Formula & Case & Theory & Remark & Result \\
\hline
amorphous Ga-Zn oxide (Ga:Zn = 1:5) & O atom (neighbours Ga at 1.82 Å (which has 3 O), Zn at 1.91 Å (4 O), Zn at 1.92 Å (4 O); 2.76 Å from the defect) at an O vacancy (charge +1; the missing O was bonded to 2 Ga and 1 Zn; nearest metals Ga at 1.8 Å, Ga at 2.0 Å, Zn at 2.6 Å, Zn at 3.0 Å and Zn at 3.4 Å) & DFT (r2SCAN) & not checked against measurements; a learned potential made the glass; this form is never the stable one in HSE06 & isotropic hyperfine interaction constant of the ¹⁷O nucleus -58.2 MHz; smallest-magnitude principal value of the ¹⁷O hyperfine tensor -43.7 MHz; intermediate-magnitude principal value of the ¹⁷O hyperfine tensor -44.2 MHz; largest-magnitude principal component of the oxygen-17 hyperfine interaction -86.9 MHz \\
low quartz (silica) & C(O)-H(i) complex, charge 0, spin 1/2, about C1 symmetry, nucleus: O with 2 Si at 1.61 to 1.62 Å, 2.85 Å from the atom with the most spin & hybrid DFT (HSE06) & - & smallest-magnitude principal value of the ¹⁷O hyperfine tensor 0.66 MHz; intermediate-magnitude principal value of the ¹⁷O hyperfine tensor 0.70 MHz; ¹⁷O HFC principal value A_ii (greatest in magnitude) -9.91 MHz; core-polarization contribution to the ¹⁷O isotropic hyperfine coupling constant 2.67 MHz \\